Computed values

Formula; Space group; System; Method; Remark; Result
diamond cubic Si; Fd-3m; interstitial Cr, charge +1, 5 unpaired electrons; PBEsol; -; diagonal element of the isotropic on-site force-constant matrix of Cr 6.1 eV/Å²
ZnInGaO4; R3m; Cr on Zn's site, ordered model, charge +2, 2 unpaired electrons; PBEsol; its small supercell probably lowers the symmetry; "smallest eigenvalue of the on-site force-constant matrix of Cr 19.7 eV/Å²; intermediate principal on-site spring constant k_mid of chromium 33.0 eV/Å²; on-site IFC of Cr (stiffest axis) 33.0 eV/Å²"
zincblende GeSi; -; Cr_{Ge} defect, ordered host lattice, charge-neutral defect, N↑ − N↓ = 2; r2SCAN; -; diagonal element of the isotropic on-site force-constant matrix of Cr 10.9 eV/Å²
4H-SiC; P63mc; Cr on C's site, 4H polytype, quasi-cubic (k) C site, charge +1, 3 unpaired electrons, Cr relaxed off the site, like an interstitial beside a vacancy; r2SCAN; -; "smallest eigenvalue of the on-site force-constant matrix of Cr 13.9 eV/Å²; intermediate principal on-site spring constant k_mid of chromium 27.3 eV/Å²; on-site IFC of Cr (stiffest axis) 27.6 eV/Å²"
β-gallium oxide; C2/m, no. 12; Cr_{Ga} defect, uncharged, at the octahedral gallium position, 3 unpaired e⁻; r2SCAN; -; "smallest eigenvalue of the on-site force-constant matrix of Cr 20.5 eV/Å²; intermediate principal on-site spring constant k_mid of chromium 25.3 eV/Å²; on-site IFC of Cr (stiffest axis) 25.8 eV/Å²"
cubic BAs; F-43m; interstitial Cr, neutral; HSE06; from a small supercell, whose images affect the defect strongly; diagonal element of the isotropic on-site force-constant matrix of Cr 19.7 eV/Å²